cubic Y2O3 by SevenNet-l3i5 (machine-learned potential) -> softest optical mode frequency at q = 0 (negative if unstable) 104.4 cm^-1